Calculated properties

Cl/Si₀.₅Ge₀.₅(100)-(2×1) (one Cl per dimer atom) + 6.5 O(ads) per nm², removal of one surface atom as SiCl(g), 1.23 nm² supercell by RPBE//r²SCAN+rVV10 (remark: not checked against measurements; a rebuilt layer, which a real surface needn't reach; an upper bound; one random arrangement of the alloy) => lowest-energy removal cost among the sites examined, any ligands taken off the surface 4.13 eV
hydroxylated monoclinic HfO2(001), with 7.6 bridging OH per nm², after adsorbing 5.7 HF per nm², removal of one surface atom as H2O(g), 1.05 nm² cell by RPBE//r²SCAN+rVV10 (remark: not checked against measurements; a rebuilt layer, which a real surface needn't reach; an upper bound) => lowest-energy removal cost among the sites examined, any ligands taken off the surface 0.08 eV
clean NiAl(110) surface after uptake of 13.0 I atoms/nm², removal of one surface atom as AlI3(g), 0.92 nm² supercell by RPBE//r²SCAN+rVV10 (remark: not checked against measurements; a rebuilt layer, which a real surface needn't reach; an upper bound) => lowest-energy removal cost among the sites examined, any ligands taken off the surface -2.14 eV
α-Al₂O₃(0001) (initially bare) at a coverage of 2.9 HBr/nm², removal of one surface atom as AlBr3(g), 1.37 nm² supercell by r²SCAN+rVV10 (remark: not checked against measurements; an upper bound) => lowest-energy removal cost among the sites examined, any ligands taken off the surface 7.36 eV
GaN(101̄0) slab with 3.0 HCl per nm² adsorbed on its originally bare surface, removal of one surface atom as NH3(g), 0.99 nm² supercell by r²SCAN+rVV10 (remark: not checked against measurements; an upper bound) => lowest-energy removal cost among the sites examined, any ligands taken off the surface 6.03 eV
initially bare α-quartz SiO2(0001), closed by siloxane bridges, after adsorbing 7.0 HBr per nm², removal of one surface atom as SiBr4(g), 1.44 nm² cell by RPBE//r²SCAN+rVV10 (remark: not checked against measurements; a rebuilt layer, which a real surface needn't reach; an upper bound) => lowest-energy removal cost among the sites examined, any ligands taken off the surface -0.10 eV
F-adsorbed NiSi(010) (14.2 atoms/nm² on the bare surface, Pnma setting with b shortest), removal of one surface atom as SiF4(g), 1.13 nm² supercell by r²SCAN+rVV10 (remark: not checked against measurements; a rebuilt layer, which a real surface needn't reach; an upper bound; the starting surface has a lower form) => lowest-energy removal cost among the sites examined, any ligands taken off the surface 1.17 eV
4H-SiC(0001), with one H on each top Si atom, after adsorbing 12.2 O per nm², removal of one surface atom as SiO(g), 0.98 nm² cell by r²SCAN+rVV10 (remark: not checked against measurements; a rebuilt layer, which a real surface needn't reach; an upper bound; on the hexagonally stacked one of this polytype's two terraces) => lowest-energy removal cost among the sites examined, any ligands taken off the surface 11.40 eV
H adsorbed on clean Cu(100), coverage 7.9 nm⁻², removal of one surface atom as Cu(g), 1.01 nm² supercell by rev-vdW-DF2//r²SCAN+rVV10 (remark: not checked against measurements; a rebuilt layer, which a real surface needn't reach; an upper bound) => lowest-energy removal cost among the sites examined, any ligands taken off the surface 3.85 eV
MgO(100) slab with 8.5 HF per nm² adsorbed on its originally bare surface, removal of one surface atom as H2O(g), 1.41 nm² supercell by HSE06//r²SCAN+rVV10 (remark: not checked against measurements; a rebuilt layer, which a real surface needn't reach; an upper bound) => lowest-energy removal cost among the sites examined, any ligands taken off the surface 0.78 eV
Si(111) terminated with 1 ML H (one per top Si atom) and loaded with 2.6 HF/nm², removal of one surface atom as SiF3(g), 1.15 nm² supercell by HSE06//r²SCAN+rVV10 (remark: not checked against measurements; a rebuilt layer, which a real surface needn't reach; an upper bound) => lowest-energy removal cost among the sites examined, any ligands taken off the surface 2.95 eV
clean TiN(100) surface after uptake of 5.6 Cl atoms/nm², removal of one surface atom as TiCl4(g), 0.71 nm² supercell by rev-vdW-DF2//r²SCAN+rVV10 (remark: not checked against measurements; an upper bound) => lowest-energy removal cost among the sites examined, any ligands taken off the surface 4.73 eV